First-principles data

With r²SCAN, we obtain for an O atom (bonded to 3 Ga; 2.76 Å from the defect) at an O vacancy holding one H (charge -1; as H on metal; the missing O was bonded to 3 Ga; nearest metals Ga at 2.0 Å, Ga at 2.2 Å, Ga at 2.2 Å, Ga at 3.4 Å and In at 3.5 Å) in amorphous oxide of In and Ga in the atomic ratio 1:5 (remark: such values missed their lab check; a learned potential made the glass; it may ionize in a larger cell; metals trap two of the electrons, and in HSE06 such forms are almost never as stable as charge +1) a C_Q (e²qQ/h) of ¹⁷O of 4.70 MHz and an EFG tensor asymmetry of 0.62.
With RPBE, we obtain for S diffusion along the Σ11 (113)[1-10] symmetric tilt grain boundary in fcc Ir (remark: the same calculation in r2SCAN missed its lab check) an energy of the segregated solute minus that at its most stable site in bulk Ir of -0.80 eV.
Calculations on the etch step (*Ge)2(*GeH)Ge(SH) + HF(g) + H2O(g) → (*Ge)(*GeH)GeF(SH) + *GeH + H2O(g) (HF breaking the Ge-Ge back bond, with H2O as the proton's relay) on Ge(100)-(2×1) bearing one H and one SH per dimer, with the SH groups lined up along one side of the row (site Ge with starting Ge–S and Ge–Ge distances of 2.26 and 2.45, 2.46, 2.50 Å, cell 1.28 nm²) with transition-state theory on ωB97M-V//r2SCAN+rVV10 (remark: r2SCAN+rVV10 missed its lab check on barriers) yield a log10(k/s⁻¹) from the adsorbed state at 25 °C of -25.7, a log10(k/s⁻¹) from the adsorbed state at 250 °C of -9.8 and a log10(k/s⁻¹) from the adsorbed state at 600 °C of -1.4.
Calculations on a surface Zr atom (bonded to 6 O, and to O of the adsorbate; 1.3 Å below the adsorbate-free surface's top heavy atom; one of 3 alike) beside intact adsorbed Si(OEt)4 on bare monoclinic ZrO2(-111) (coverage 0.75 per nm²) with r2SCAN ΔSCF on r2SCAN+rVV10 geometries (remark: its lab check passed, but had no case like this; its calibration, in a metal, may not carry over; less sure for a transition metal in a compound) yield an E_B(Zr 3d5/2) (adsorbate-free surface E_vac = 0, calibrated to one experimental line) of 186.90 eV.